Crystal	Case	Method	Defect formation energy [eV]
rutile tin dioxide	neutral O monovacancy, supercell size: 24 atoms, chemical potential limit: O-rich	MACE-MPA-0 (machine-learned potential)	4.35